Simulation summary

Interstitial Se in ScPSe3S (P-1) was studied in DFT-HSE06, where its (2+/+) double donor level above the valence band equals 0.58 eV, its (2+/+) double donor level below the conduction band equals 1.42 eV, its (+/0) donor level above the valence band equals 0.75 eV, its (+/0) donor level below the conduction band equals 1.25 eV, its (0/−) acceptor level above the valence band equals 1.71 eV and its (0/−) acceptor level below the conduction band equals 0.29 eV. The H interstitial next to a substitutional Ta impurity at the Hf site in ZrHfO4 (Pc, monoclinic) (an ordered alloy) was studied in PBE0 (remark: some electrons of Ta_Hf–H_i(-3) may be the host's own), where its (2−/3−) triple acceptor level above the valence band equals 5.54 eV. Within r²SCAN with HSE06 band edges, a substitutional N impurity at the Se site in Sc2Se3 (C2/m, monoclinic) (site 4i at 0.26 0 0.75) is found to have a (0/−) acceptor level above the valence band of 0.01 eV and a (0/−) acceptor level below the conduction band of 1.39 eV. Within r²SCAN with HSE06 band edges, C on N's site in CuAu-ordered GaAlN2 (P-4m2) is found to have a (0/−) acceptor level above the valence band of 1.51 eV and a (0/−) acceptor level below the conduction band of 2.65 eV. Within DFT-HSE06, a substitutional C impurity at the O site in chekhovichite (Bi2Te4O11) (site 4e at 0.24 0.17 0.39) is found to have a (4+/3+) transition level above the valence band of 1.81 eV, a (4+/3+) transition level below the conduction band of 2.25 eV, a (3+/2+) triple donor level above the valence band of 2.06 eV and a (3+/2+) triple donor level below the conduction band of 2.01 eV. Within DFT-HSE06, an O vacancy next to a substitutional Nb impurity at the Ti site in anatase TiO2 (I41/amd, tetragonal) (remark: at or just beyond a band edge in HSE06) is found to have a (3+/2+) triple donor level above the valence band of 3.69 eV and a (3+/2+) triple donor level below the conduction band of -0.04 eV. Within DFT-r2SCAN, a substitutional P impurity at the Ge site next to a substitutional Hf impurity at the Ge site in α-quartz GeO2 (P3121, trigonal) (remark: the host may rearrange around Hf_Ge–P_Ge(-1)) is found to have a (+/−) transition level above the valence band of 4.14 eV. A substitutional C impurity at the P site in CdSiAsP (Cc, monoclinic) was studied in r²SCAN with HSE06 band edges, where its (0/−) acceptor level above the valence band equals 0.02 eV and its (0/−) acceptor level below the conduction band equals 1.79 eV. Within DFT-HSE06, a substitutional Tm impurity at the Sc site in Al7ScN8 (Cm, monoclinic) (remark: 4f levels left out) is found to have a (+/0) donor level above the valence band of 0.45 eV and a (+/0) donor level below the conduction band of 4.93 eV. A Rb self-interstitial in SmRbO2 (R-3m, rhombohedral) was studied in DFT-HSE06 (remark: further charges may be stable; 4f levels left out), where its (+/0) donor level above the valence band equals 4.90 eV and its (+/0) donor level below the conduction band equals 0.03 eV. Within r²SCAN+rVV10 with HSE06 band edges, Pr on Cd's site in CdIn2GeAs4 (I-42m) (remark: 4f levels left out) is found to have a (+/0) donor level above the valence band of 0.46 eV and a (+/0) donor level below the conduction band of 0.00 eV. Within r²SCAN with HSE06 band edges, a substitutional O impurity at the N site in Hf2CuLaN4 (Cmcm, orthorhombic) (site 4c at 0 0.44 0.25) (remark: further charges may be stable) is found to have a (+/0) donor level above the valence band of 1.00 eV and a (+/0) donor level below the conduction band of 0.00 eV. A substitutional vanadium impurity at the In site in c-In2O3 (site 24d at 0.28 0 0.25) was studied in r²SCAN with HSE06 band edges (remark: further charges may be stable), where its (2+/+) double donor level above the valence band equals 1.66 eV and its (2+/+) double donor level below the conduction band equals 0.93 eV. Within DD-RSH-CAM, a substitutional K impurity at the Ba site in TaLaBa2O6 (C2/m, monoclinic) is found to have a (+/−) transition level above the valence band of 1.79 eV and a (+/−) transition level below the conduction band of 4.52 eV. Within DFT-HSE06, Mg on In's site in Cs2RbInP2 (Ibam) (remark: further charges may be stable) is found to have a (0/−) acceptor level above the valence band of 0.34 eV and a (0/−) acceptor level below the conduction band of 1.21 eV. A substitutional S impurity at the O site in C2H10N2O6P2Zn2 (P21/c, monoclinic) (site 4e at 0.01 0.67 0.5) was studied in r²SCAN+rVV10 with HSE06 band edges, where its (+/0) donor level above the valence band equals 1.13 eV, its (+/0) donor level below the conduction band equals 5.97 eV, its (0/2−) transition level above the valence band equals 5.38 eV and its (0/2−) transition level below the conduction band equals 1.71 eV. A substitutional Mg impurity at the Sc site in MoSc6O12 (R-3, rhombohedral) was studied in DFT-HSE06, where its (2+/+) double donor level above the valence band equals 0.89 eV, its (2+/+) double donor level below the conduction band equals 2.91 eV, its (+/−) transition level above the valence band equals 1.14 eV and its (+/−) transition level below the conduction band equals 2.65 eV. Within DD-RSH-CAM, a Ti self-interstitial in Ti2PbO6 (C2/m, monoclinic) (remark: further charges may be stable) is found to have a (+/0) donor level above the valence band of 2.83 eV and a (+/0) donor level below the conduction band of 0.00 eV. A substitutional N impurity at the S site in SnCdLi2S4 (Pmn21, orthorhombic) (site 2a at 0 0.68 0.63) was studied in DFT-HSE06, where its (3+/2+) triple donor level above the valence band equals 0.21 eV, its (3+/2+) triple donor level below the conduction band equals 2.86 eV, its (0/−) acceptor level above the valence band equals 1.41 eV and its (0/−) acceptor level below the conduction band equals 1.66 eV. Within DD-RSH-CAM, the H interstitial in La2Si2O7 (P1, triclinic) is found to have a (+/−) transition level above the valence band of 5.68 eV and a (+/−) transition level below the conduction band of 2.19 eV. A Sn vacancy next to a substitutional Ta impurity at the Sn site in rutile SnO2 was studied in DFT-HSE06 (remark: Ta_Sn–v_Sn can rearrange into a lower defect), where its (2−/3−) triple acceptor level above the valence band equals 2.20 eV and its (2−/3−) triple acceptor level below the conduction band equals 0.64 eV. Within DFT-HSE06, an As vacancy in Ba2GeAs2 (P21/c, monoclinic) (site 4e at 0.24 0.1 0.67) is found to have a (+/0) donor level above the valence band of 0.61 eV, a (+/0) donor level below the conduction band of 0.30 eV, a (0/−) acceptor level above the valence band of 0.64 eV and a (0/−) acceptor level below the conduction band of 0.27 eV. An O self-interstitial in tri-alpha-PbO2-type Ta2ZnO6 was studied in r²SCAN with HSE06 band edges (remark: further charges may be stable), where its (0/2−) transition level above the valence band equals 2.78 eV and its (0/2−) transition level below the conduction band equals 1.87 eV. Within r²SCAN with HSE06 band edges, a Se antisite on the Cd site in Zn4CdSe5 (I-4m2, tetragonal) is found to have a (−/2−) double acceptor level above the valence band of 1.72 eV and a (−/2−) double acceptor level below the conduction band of 0.39 eV.